Simulation summary

* Fe1 Mn2 Nb1 O6 in #146: PBE+U largest on-site spin moment 4.590 Bohr magnetons
* In1 N6 Sc5 in #10, +1% uniaxial strain along [010]: PBE a-axis lattice constant 5.562 Å, b 3.255 Å, c-axis lattice parameter 7.861 Å, crystallographic density Dx 4.943 g/cm3, mean nearest-neighbour distance 2.249 Å, minimum distance from N to its nearest neighbors 2.213 Å
* Fe2 Mn1 Ni3 in #123, +0.5% biaxial strain in the (001) plane: PBE DOS within ~0.2 eV of EF 1.061 states/eV per atom, spin polarization near the Fermi level 6.27 %, largest on-site spin moment 2.667 Bohr magnetons, strain energy per atom 0.632 meV/atom, average of the two in-plane principal stresses (tension taken as positive) 0.101 GPa
* Ba1 Fe2 P3 in #2: PBE largest on-site spin moment 2.010 Bohr magnetons